Computed values

ordered Sr0.5Ca0.5O in P-6m2, (11-20) slab, 6.8 Å film
functional: GGA-PBEsol
specific surface energy: 1.05 J m⁻²

InGaAl2N4 in I-4, (100) slab, 11.4 Å film
functional: r2SCAN+D3(BJ)-ATM
specific surface energy: 3.04 J m⁻²

ordered W0.5Mo0.5Si2 in P2_1/m, (010) slab, 6.8 Å film
functional: r²SCAN
remark: doubtful: it includes the strain energy of another functional's geometry
specific surface energy: 2.33 J m⁻²

ordered Ga0.6Al0.4P in R3m, (11-20) slab, 7.8 Å film
functional: r²SCAN
remark: doubtful: it includes the strain energy of another functional's geometry
specific surface energy: 0.95 J m⁻²

akimotoite (MgSiO3), (11-20) slab, 7.1 Å film
functional: SevenNet-0 (machine-learned potential)
specific surface energy: 1.26 J m⁻²

L10 AuCu in P4/mmm, (110) surface, 8.1 Å film
functional: EAM (force field)
specific surface energy: 1.41 J m⁻²

PbCdSSe in P3m1, (11-20) slab, 6.1 Å film
functional: GGA-PBE
specific surface energy: 0.28 J m⁻²

ordered Ge0.5Si0.5O2 in Cmmm, (010) slab, 12.3 Å film
functional: PET-OMat-S (machine-learned potential)
specific surface energy: 0.88 J m⁻²